Simulation summary

trigonal YCuTe2 (P3m1) / derived from a calculation of effective masses (r2SCAN on HSE06's structure, without spin-orbit coupling) / electron Fermi surface complexity factor 5.0
rhombohedral BiCuS2 (R-3m) / derived from a calculation of effective masses (r2SCAN on HSE06's structure, without spin-orbit coupling) / electron Fermi surface complexity factor 4.3